DFT results

mBEEF predicts that L12 PdCu3 (remark: doubtful: it includes the strain energy of another functional's geometry) has a formation energy of -0.1 eV atom⁻¹. DFT-HSE06 predicts that W2Si (I4/mcm) has an electronic DOS in a window of about ±0.4 eV centered on the Fermi energy of 0.460 states/eV per atom. DFT (LDA) predicts that Co at the vanadium position in trigonal Nb4VC2N3 (P3m1) (1 in 4) has an electronic DOS in a window of about ±0.4 eV centered on the Fermi energy of 0.425 states/eV per atom, a near-E_F spin polarization of -0.02 % and a largest atomic spin magnetic moment of 0.164 Bohr magnetons. HISS gives cubic CsInBr3(1 1 0) surface (Fm-3m) (16.1 Å film) an electron affinity (EA) of 4.0 eV. rev-vdW-DF2 predicts that keithconnite (Pd20Te7) has an electronic DOS in a window of about ±0.4 eV centered on the Fermi energy of 0.453 states/eV per atom. HSE06+D3(BJ) gives a neutral S vacancy in hexagonal ordered NbS0.5Se1.5 (P-6m2) (36-atom cell) an electronic DOS in a window of about ±0.4 eV centered on the Fermi energy of 0.531 states/eV per atom. DFT-PBEsol predicts that monoclinic Li2UTe3(0 1 0) surface (C2/m) (6.4 Å film) has a magnetic moment of 0.3 μB per atom. DFT-r2SCAN gives Ba substituting for Ca in Ca2Rh3Pt (R-3m) (1 in 8) an electronic DOS in a window of about ±0.4 eV centered on the Fermi energy of 0.779 states/eV per atom. DFT-HSE06 predicts that the (11-20) surface of La2RuSi (R3m) (4.2 Å film) has an E_vac − E_F of 3.3 eV. r²SCAN+SOC predicts that trigonal InBi4Se7 (P-3m1) (remark: doubtful: the average over energy may be far from the value at the Fermi level itself, and can even change the other way) has an electronic DOS in a window of about ±0.4 eV centered on the Fermi energy of 0.285 states/eV per atom. HSE06+D3(BJ) gives a neutral Sb antisite on the As site in monoclinic Sb3AsTe3 (C2/m) (42-atom cell) an electronic DOS in a window of about ±0.4 eV centered on the Fermi energy of 0.134 states/eV per atom. TM predicts that orthorhombic ordered MoS1.5Te0.5 (Pmm2) has a calculated max. energy gap near E_F of 0.445 eV and a calculated E_LUMO − E_HOMO of 0.445 eV.